InAg5Ba (space group No. 119) by r²SCAN → average Bader charge of Ba 1.24 e, average Bader charge of Ag -0.30 e, average Bader charge of In 0.28 e
Pd2ZnNa2O6 (space group No. 12) by r²SCAN → average Bader charge of Na 0.88 e, average Bader charge of Zn 1.33 e, average Bader charge of Pd 1.45 e, average Bader charge of O -1.00 e